TlCu₂AsBr₆ (R3̄) by r2SCAN+rVV10 -> hole eff. mass (ab plane) 3.4 m_0, c-axis hole mass m$_{h}$,c 11 m_0
YCuSnSeS2 (Cmcm) by r²SCAN -> principal EFG component V$_{zz}$ at the Sn site 4.67 ×10²¹ V/m², quadrupole asymmetry parameter for tin 0.38, principal EFG component V$_{zz}$ at the Se site -12.4 ×10²¹ V/m², quadrupole asymmetry parameter for selenium 0.16, principal EFG component V$_{zz}$ at the S site 2.40 ×10²¹ V/m², quadrupole asymmetry parameter for sulfur 0.22
La3Ir2PtSn3 (P-62m) by r²SCAN -> distance between the nearest platinum and tin atoms 2.84 Å, distance between the nearest iridium and tin atoms 2.88 Å, distance between the nearest lanthanum and iridium atoms 3.10 Å
Ca$_{3}$Mg$_{4}$ (I4/mmm) by r²SCAN -> L* (CIELAB colour) 90, CIELAB red-green coordinate a* 0.00, CIE 1976 b* coordinate 0.00, CIE 1976 a,b chroma 1
Mo$_{4}$V$_{2}$W$_{3}$ (P$\bar{3}$m1) by r²SCAN -> average Bader charge of V 0.83 e, average Bader charge of W -0.33 e, average Bader charge of Mo -0.17 e
Al$_{2}$CoFeHf$_{2}$Ir$_{2}$ (P$\bar{4}$m2), 193Ir nuclear gamma resonance (NGR) spectrum by r²SCAN -> mean isomer shift δ with respect to metallic iridium 1.00 mm/s
HfMn2SiC (Cmcm) by r²SCAN -> absolute local spin moment on Mn including SOC 1.71 μB
NiPt$_{6}$Sb (Fmmm) by r²SCAN -> ΔH$_{f}$ -0.1 eV/atom